1. tetragonal ordered InAs0.5P0.5 [P-4m2], +2.4% biaxial strain parallel to (001), zero out-of-plane strain: PET-OMAD-S (machine-learned potential) lowest zone-center optical phonon frequency (negative if imaginary) 62.20 cm^-1
2. cubic ordered Mg2Ge0.5Si0.5O4 [F-43m]: PBE0 theoretical lowest direct bandgap 6.604 eV
3. tetragonal K3CaNi2F9 [P4/mmm]: PBE+U theoretical gap between occupied and unoccupied bands at the sampled k-points (may overestimate the band gap, reported as 0 below 0.1 eV) 5.04 eV
4. SrCaZr2O6 [Imm2], at 15 GPa: LDA lowest zone-center optical phonon frequency (negative if imaginary) -88.64 cm^-1, average high-frequency dielectric constant 4.693, direction-averaged n(0) 2.166
5. monoclinic Co4TaZrSi4 [C2/m]: MACE-MPA-0 (machine-learned potential) volume per atom 13 A^3/atom
6. In2Ga3NAs4 [R3m]: PBE volume per atom 23 A^3/atom
7. HgMg7S6Se2 [Cm]: LDA volume per atom 24 A^3/atom
8. rhombohedral Li2TiWO6 [R3]: PBE hole effective mass (harmonic mean over directions) 1.890 m0